Q: What does r2SCAN ΔSCF on r2SCAN+rVV10 geometries give for a Ti atom (in C9H21O3Ti; bonded to 3 O, and to N of the surface) of the adsorbed product of the step Ti(OiPr)4 → Ti(OiPr)3* + OiPr* on clean TiN(100) surface (coverage = 0.86/nm2) (remark: not checked against measurements; not fully relaxed in its magnetic state; the product may have lower forms; less sure for a transition metal in a compound)?
A: The core-level Ti 2p3/2 binding-energy shift (relative to Ti bonded to 4 O in gaseous Ti(OiPr)4, after adding the adsorbate-free surface's work function) is -4.88 eV, the initial-state part of the Ti 2p3/2 shift (relative to Ti bonded to 4 O in gaseous Ti(OiPr)4, after adding the adsorbate-free surface's work function) is -1.17 eV and the final-state (screening) part of the Ti 2p3/2 shift (relative to Ti bonded to 4 O in gaseous Ti(OiPr)4, after adding the adsorbate-free surface's work function) is -3.71 eV.

Task: estimate the RPBE ΔSCF on r2SCAN+rVV10 geometries result for a surface Ti atom (bonded to 8 Si, and to Cl of the adsorbate; 0.1 Å above the adsorbate-free surface's top heavy atom; one of 2 alike) beside reacted SOCl2 (split into S (on Si and Ti), O (on Si and Ti) and 2 × Cl (on Ti)) on bare C54-phase TiSi$_{2}$(001) (coverage = 0.64/nm2) (remark: its lab check passed, but had no case like this; the thin slab distorts; the surface is metastable, as it has a lower form; other products may be lower).
Answer: Ti 2p3/2 BE shift from the substrate signal 0.80 eV

Task: estimate the PBEsol ΔSCF on r2SCAN+rVV10 geometries result for a surface Ti atom (bonded to F and 4 O, and to O of the adsorbate; 1.8 Å below the adsorbate-free surface's top heavy atom) beside reacted MoO2Cl2 (turned into Cl2FMoO2 (with F from the slab, on F and Ti)) on fluorinated anatase TiO$_{2}$ (101), terminal F density 5.2 nm⁻², bridging F density 5.2 nm⁻² (coverage = 0.86/nm2) (remark: its lab check passed, but had no case like this; other products may be lower; less sure, as electrons probably drifted into a level that the hole pulls down; less sure for a transition metal in a compound).
Answer: Ti 2p3/2 BE shift from the substrate signal 0.26 eV